Calculated properties

We ran r2SCAN with HSE06 band edges on Zr3Cu4Si2 on InAlP2(110) (remark: this method failed its lab check) and found that its electron injection barrier is 1.01 eV and its hole injection barrier is 1.22 eV.
When Si(111) contacted by Mg$_5$Ga$_2$ is calculated with r2SCAN with HSE06 band edges (remark: this method failed its lab check), the electron injection barrier is 0.48 eV and the hole injection barrier is 0.64 eV.
We ran r2SCAN with HSE06 band edges on AlN(10$\bar{1}$0) contacted by LaZn (remark: this method failed its lab check) and found that its electron injection barrier is 2.71 eV and its hole injection barrier is 2.90 eV.
We ran r2SCAN with HSE06 band edges on SiGe(001) contacted by Ni$_5$Ga$_3$ (remark: this method failed its lab check) and found that its electron injection barrier is 0.69 eV and its hole injection barrier is 0.35 eV.
We ran r2SCAN with HSE06 band edges on IrGe on SiGe(110) and found that its electron injection barrier is 0.86 eV and its hole injection barrier is 0.18 eV.
When c-BN(001) contacted by VIr is calculated with r2SCAN with HSE06 band edges (remark: this method failed its lab check), the electron injection barrier is 3.84 eV and the hole injection barrier is 1.94 eV.
When NdCd(110) (Pm$\bar{3}$m) on a SrTa$_2$O$_6$(001) (Pnma) substrate is calculated with r2SCAN+rVV10 with HSE06 band edges (remark: this method failed a lab check: a barrier's change between two metals on one substrate; 4f levels left out), the electron injection barrier is 0.28 eV and the hole injection barrier is 4.53 eV.
We ran r2SCAN with HSE06 band edges on Yb3Si5 on diamond(110) (remark: this method failed its lab check) and found that its electron injection barrier is 4.20 eV and its hole injection barrier is 1.10 eV.
We ran r2SCAN+rVV10 with HSE06 band edges on Au(111) on top of Si$_2$N$_2$O(010) and found that its electron injection barrier is 4.59 eV.
When Mo(100)/ML phosphorene is calculated with r2SCAN+rVV10 with HSE06 band edges (remark: the sheet didn't stay whole; this method failed a lab check: a barrier's change between two contacts, against spectra), the electron injection barrier is 0.836 eV and the hole injection barrier is 0.681 eV.
When Li on GaN(0001) is calculated with r2SCAN with HSE06 band edges (remark: this method failed its lab check), the electron injection barrier is -0.25 eV and the hole injection barrier is 3.41 eV.
We ran r2SCAN+rVV10 with HSE06 band edges on SrPd$_2$(111) (Fd$\bar{3}$m) on a ZnGeO$_3$(0001) (R$\bar{3}$) substrate (remark: this method failed a lab check: a barrier's change between two metals on one substrate) and found that its electron injection barrier is 0.12 eV and its hole injection barrier is 4.34 eV.
When P21/c Co2Al9(001) on F-43m InAs(100) is calculated with r2SCAN+rVV10 with HSE06 band edges (remark: this method failed a lab check: a barrier's change between two metals on one substrate), the electron injection barrier is 0.03 eV and the hole injection barrier is 0.26 eV.
When TiN(110)/ML ZrS$_3$ is calculated with r2SCAN+rVV10 with HSE06 band edges (remark: the sheet didn't stay whole; this method failed a lab check: a barrier's change between two contacts, against spectra), the electron injection barrier is 0.332 eV and the hole injection barrier is 1.691 eV.
We ran r2SCAN with HSE06 band edges on ScPt3 on BeTe(110) (remark: this method failed its lab check) and found that its electron injection barrier is 1.86 eV and its hole injection barrier is 0.55 eV.
When NbTe$_4$(100) (P4/mcc) on a CdSe(10$\bar{1}$0) (P6$_3$mc) substrate is calculated with r2SCAN+rVV10 with HSE06 band edges (remark: this method failed a lab check: a barrier's change between two metals on one substrate), the electron injection barrier is 0.39 eV and the hole injection barrier is 1.07 eV.